formula	system	theory	remark	result
silicon	Si(i)–In(Si) complex, most stable geometry for each charge state	HSE06 hybrid DFT	-	Ω_rel at q = 0 20.1 Å^3; min. slope of formation energy vs. (001) biaxial tensile strain across orientational variants of the defect, charge 0 -159 meV/%; max. slope of formation energy vs. (001) biaxial tensile strain across orientational variants of the defect, charge 0 -145 meV/%; dE_f/dε for uniaxial stress ∥ [110] (ε > 0 in tension, q = 0, min. over orientations) -103 meV/%; rate of change of the formation energy with uniaxial-stress tensile strain along [110], q = 0, highest value over orientations -41 meV/%
C11b molybdenum disilicide	point defect Sb(Si)	DFT (PBEsol)	not checked against measurements	relaxation volume 9.2 Å^3; rate of change of formation energy with (001) in-plane biaxial tensile strain -220 meV/%; dE_f/dε (uniaxial stress ∥ [100], tensile ε > 0) -81 meV/%